Q: What does HSE06 on r2SCAN geometries give for an In atom (neighbours O at 2.05, 2.14, 2.15, 2.15 and 2.31 Å; nearest metal Zn at 2.97 Å; 2.11 Å from the defect) with the most spin in its sphere at an O vacancy holding one H (charge 0; as H on metal; the missing O was bonded to 3 In; nearest metals In at 2.1 Å, In at 2.1 Å, In at 2.2 Å, Zn at 2.9 Å and Ga at 3.5 Å) in amorphous InGaZnO4 quenched at 3 K/ps (remark: not checked against measurements; a learned potential made the glass; it may ionize in a larger cell; this method's Ga and In couplings were 30 to 70% too small in two measured radicals; the isotropic part lacks core polarization; this form is never the stable one in HSE06)?
A: The isotropic ¹¹⁵In hyperfine coupling is 1239 MHz, the principal ¹¹⁵In hyperfine value (smallest in size) is 1190 MHz, the principal ¹¹⁵In hyperfine value (middle in size) is 1192 MHz and the principal ¹¹⁵In hyperfine value (largest in size) is 1334 MHz.

Q: What does rev-vdW-DF2//r2SCAN+rVV10 give for dicarbonyl(cyclopentadienyl)(ethyl)ruthenium adsorbed on a full inhibitor layer of (dimethylamino)trimethylsilane (bound by SiMe3(NMe2) + H* → SiC3H9* + C2H7N; 2.8 per nm²), less one molecule per cell, on non-crystalline SiO2 with 4.1 surface OH groups per square nanometer (lateral cell area: 1.45 nm²) (remark: not checked against measurements; one patch of a glass that a learned potential made; the slab has a lower form)?
A: The molecular adsorption energy (negative if bound) is -0.67 eV.

Q: What does PBEsol ΔSCF on r2SCAN+rVV10 geometries give for a C atom (bonded to H, 2 C and Ru; one of 8 alike) of intact adsorbed RuCp2 on clean β-Si3N4(0001) surface (areal coverage of 0.67 per square nanometer) (remark: not checked against measurements; the surface is metastable, as it has a lower form; partly dissociated, with a bond stretched by over 18%)?
A: The core-level C 1s binding-energy shift (relative to C bonded to H, 2 C and Ru in gaseous RuCp2) is 1.23 eV.

Task: estimate the r2SCAN meta-GGA result for the Zr-Rh-Sn compound ZrRhSn (P-62m, #189) (r²SCAN geometry).
Answer: mean Fermi velocity 5.05 ×10⁵ m/s

Task: estimate the r2SCAN meta-GGA result for an O atom (neighbours Ga at 1.83 Å (which has 3 O), Ga at 1.86 Å (4 O), Zn at 1.99 Å (4 O); 2.99 Å from the defect) at an O vacancy (charge +1; the missing O was bonded to 3 Ga; nearest metals Ga at 1.8 Å, Ga at 2.4 Å, Ga at 2.8 Å, Ga at 2.9 Å and Ga at 3.1 Å) in amorphous In-Ga-Zn-O (In:Ga:Zn = 1:4:1) (remark: a learned potential made the glass; this form is never the stable one in HSE06).
Answer: net s spin on the atom (in its PAW sphere) 0.005 electrons and net p spin on the atom (in its PAW sphere) 0.055 electrons

Task: estimate the r2SCAN ΔSCF on r2SCAN+rVV10 geometries result for a surface Mo atom (bonded to 2 O and 10 Mo, and to Cl of the adsorbate; 1.1 Å below the adsorbate-free surface's top heavy atom) beside reacted SiMe3Cl (split into C3H9Si (on O) and Cl (on Mo)) on Mo(110)-(2×1) with 0.5 ML of O in threefold hollow sites (areal coverage of 0.89 per square nanometer) (remark: its lab check passed, but had no case like this; other products may be lower).
Answer: core-level Mo 3d5/2 binding energy (from the Fermi level, calibrated to one measured line) 228.30 eV, core-level Mo 3d5/2 binding-energy shift (relative to the substrate's own line) 0.41 eV, initial-state part of the Mo 3d5/2 shift (relative to the substrate's own line) 0.54 eV and final-state (screening) part of the Mo 3d5/2 shift (relative to the substrate's own line) -0.13 eV

Task: estimate the r2SCAN meta-GGA result for a-Ru50Zr50 (without spin polarization, covalent radii sum plus 0.45 Å tolerance for neighbours) (remark: a learned potential made the glass).
Answer: mean number of Ru neighbours of Ru 4.16, mean number of Zr neighbours of Ru 7.17, mean number of Ru neighbours of Zr 7.17 and mean number of Zr neighbours of Zr 7.27

Q: What does LC-ωPBE-D3(BJ)/SMD//B3LYP-D4 give for HF-mediated Ge–O bond scission in the GeO2 model cluster Ge(OH)2F-OGe(OH)3 in water (1 M etchant, 3 more waters treated explicitly, associative channel) (remark: this method missed its lab check)?
A: The Gibbs energy of the reactant complex relative to the separated reactants (25 °C) is 13.5 kJ/mol, the Gibbs energy of the first transition state relative to the separated reactants (Ge-F forms and H transfer, 25 °C) is 21.1 kJ/mol, the Gibbs energy of the first intermediate relative to the separated reactants (adduct, 25 °C) is 3.2 kJ/mol, the Gibbs energy of the second intermediate relative to the separated reactants (adduct, 25 °C) is 2.6 kJ/mol, the Gibbs energy of the third transition state relative to the separated reactants (Ge-O forms, 25 °C) is 21.5 kJ/mol and the Gibbs energy of the third intermediate relative to the separated reactants (adduct, 25 °C) is 4.5 kJ/mol.

Q: What does transition-state theory on RPBE with PBEsol's prefactor give for a single Cu adatom on one layer of pseudomorphic Rh on Cu(111) (remark: not checked against measurements; the program warned about an electronic state; the added element's arrangement is assumed; only a scale, as the barrier is under 3 kT)?
A: The rate per path of hopping in the easiest direction (100 °C) is 1.8e+11 s⁻¹, the rate per path of hopping in the easiest direction (250 °C) is 3.5e+11 s⁻¹ and the rate per path of hopping in the easiest direction (400 °C) is 5.2e+11 s⁻¹.

Task: estimate the r2SCAN+rVV10 result for the reaction [C6H6N]* + HfCp2Cl2 → Cl* + [C6H6N]Hf(C5H5)2Cl* (HfCp2Cl2 = dichlorobis(cyclopentadienyl)hafnium) at a full inhibitor layer of aniline (bound by aniline → C6H6N* + ½ H2; 1.9 per nm²) on bare Ru(0001) (1.57 nm² cell).
Answer: reacting Hf-N distance at the transition state 2.38 Å, reacting Hf-Cl distance at the transition state 2.81 Å and reacting Cl-Ru distance at the transition state 2.47 Å

Q: What does r2SCAN+rVV10//rev-vdW-DF2 give for N,N'-dimethylacetamidinate (Me-amd) dissociation Al(Me-amd)I2* → AlI2* + Me-amd* on Al/Sc-terminated Al3Sc(111) (Me-amd: N,N'-dimethylacetamidinate) (remark: this method puts whole depositions too far uphill; an adsorbate has partly split)?
A: The reaction energy (each species adsorbed separately) is 0.23 eV.

Task: estimate the r2SCAN ΔSCF on r2SCAN+rVV10 geometries result for a surface Si atom (bonded to 3 Si, and to N of the adsorbate; 0.3 Å below the adsorbate-free surface's top heavy atom) beside intact adsorbed trisilylamine on bare Si(100) in the p(2×2) buckled-dimer reconstruction (areal coverage of 0.85 per square nanometer) (remark: its lab check passed, but had no case like this; at best metastable, as a reacted form is lower).
Answer: core-level Si 2p3/2 binding energy (from the vacuum level of the adsorbate-free surface, calibrated to one measured line) 105.11 eV, core-level Si 2p3/2 binding-energy shift (relative to the substrate's own line) 0.86 eV, initial-state part of the Si 2p3/2 shift (relative to the substrate's own line) 0.76 eV and final-state (screening) part of the Si 2p3/2 shift (relative to the substrate's own line) 0.10 eV

Task: estimate the DFT-LDA result for anatase TiO2 with 2 N for O and 1 O vacancy in 8 formula units (lowest arrangement found, stress-free) (remark: the same calculation in r2SCAN+rVV10 missed its lab check; these methods wrongly put other TiO2 phases below rutile).
Answer: energy relative to the rutile phase -87.3 meV per formula unit

Q: What does r2SCAN+rVV10 give for the reaction Hf* + 4 F* + 2 SiI4(g) → Hf vacancy + HfF2I2(g) + 2 SiFI3(g) at a top Hf atom (originally bonded to 5 F and 1 O) on amorphous HfO2 with 6.7×10¹⁴ F atoms/cm² (lateral cell area of 1.19 nm²) (remark: this method missed its lab check on which materials etch; one patch of a glass that a learned potential made; the surface is metastable, as it has a lower form)?
A: The overall reaction energy per atom removed is 3.81 eV.

Task: estimate the HSE06 ΔSCF on r2SCAN geometries result for an O monovacancy (V(O)) in Si2N2O (Cmc21, #36) (charge -2, atom: O with 2 Si at 1.63 to 1.67 Å, 3.6 Å from the defect) (remark: such values missed their lab check).
Answer: core-level O 1s binding-energy shift (relative to the perfect crystal) -2.04 eV

Q: What does DD-RSH-CAM give for interstitial W in AlSb (F-43m) (remark: a lower state may be missing; spin-orbit coupling matters here, and is left out; a less sure level; less sure for a partly filled d or f shell; this method missed its lab check)?
A: The transition level above valence band (+1/0) is 0.62 eV and the transition level below conduction band (+1/0) is 1.17 eV.